With r²SCAN+rVV10 on r²SCAN geometries, we obtain for the recoil ejection of Zn from the surface of bare wurtzite ZnO(10-10) (kick 50° from the outward normal at a random open azimuth to the Zn atom, which has 3 Zn-O bonds to the surface and lies 0.34 Å below the highest atom, 1.34 nm² cell at 0 K) (remark: not checked against measurements) a frozen-atom removal energy (to take neutral Zn far away with every atom frozen) of 6.67 eV.
Calculations on *Mo(NH$_{3}$)P(PF$_{3}$) → *Mo(NH$_{3}$)P + *PF$_{3}$ on β-Mo$_{2}$N(001) (Mo/N-terminated) with harmonic transition-state theory on RPBE//rev-vdW-DF2 (remark: only an estimate, as no saddle converged; further bonds break past the saddle) yield a log10 of the forward rate constant in s⁻¹ (200 °C) of 10.6, a log10 of the forward rate constant in s⁻¹ (300 °C) of 10.9, a log10 of the forward rate constant in s⁻¹ (400 °C) of 11.2 and a log10 of the backward rate constant in s⁻¹ (300 °C, per site at unit coverages) of 10.8.
Calculations on gaseous MoCl5(NHtBu) (name: (tert-butylamido)pentachloromolybdenum) with binary-encounter-Bethe (BEB) theory on G0W0 levels//ωB97X-D3(BJ) (remark: not checked against measurements) yield a total electron-impact ionization cross section at 100 eV of 35.2 Å², a total electron-impact ionization cross section at 200 eV of 27.4 Å², a total electron-impact ionization cross section at 500 eV of 15.8 Å² and a total electron-impact ionization cross section at 1000 eV of 9.52 Å².
Calculations on CH3NCCH2 adsorbed on Al/Cu-terminated η2-CuAl(001) (axes b < c < a) with RPBE//rev-vdW-DF2 (remark: the same calculation in rev-vdW-DF2 missed its lab check on binding energies) yield a harmonic free energy of adsorption at 10 Pa (200 °C) of -0.32 eV, a harmonic free energy of adsorption at 10 Pa (300 °C) of -0.02 eV and a harmonic free energy of adsorption at 10 Pa (400 °C) of 0.28 eV.
With DFT (r2SCAN), we obtain for an In atom (bonded to 6 O; 2.90 Å from the defect) at interstitial H (charge +1; as a hydroxyl; nearest metals In at 2.6 Å, In at 2.7 Å, In at 2.7 Å, Zn at 2.8 Å and In at 2.9 Å) in amorphous In-Zn oxide (In:Zn = 2:1) (remark: not checked against measurements; a learned potential made the glass; includes a lasting rearrangement of the glass; without the cell's charged background, about 0.2 eV higher per unit of positive charge; with the core hole its sign may differ) an initial-state In 1s binding-energy shift (relative to its element's mean in the defect-free film) of -0.58 eV and an initial-state In 1s binding-energy shift (relative to the same atom without the defect) of -0.13 eV.
Calculations on the reaction Al(CF3COO)2* + F* + CF3COOH(g) → Al(CF3COO)3* + HF(g) at a top Al atom (originally bonded to 3 F and 3 O) on (0001) surface of fluorinated α-Al$_{2}$O$_{3}$, 10.2 F atoms/nm² (1.37 nm² cell of a rebuilt version of the surface) with RPBE//r²SCAN+rVV10 (remark: not checked against measurements; a state may be metastable; the surface has many rebuilt forms, and lower ones may exist) yield a reaction energy of the ligand's uptake of 0.99 eV.
With rev-vdW-DF2, we obtain for SiHCl$_{3}$_ad on the CoSi(100) facet terminated by both Co and Si and already bearing Cl adatoms at an areal density of 8.5 nm⁻² (A = 1.17 nm²) (remark: this method missed its lab check on clean surfaces; the surface itself rearranges) an adsorption energy (negative if bound) of -0.35 eV.
Calculations on Ir migration by the vacancy mechanism in VN in P-6m2 (on N's site, paired with a vacancy of N) with optB86b-vdW on r²SCAN geometries (remark: not checked against measurements; may not be converged with the cell's size; the host rearranges differently round the pair and the lone vacancy) yield a solute-vacancy binding energy (positive if they attract) of 1.56 eV.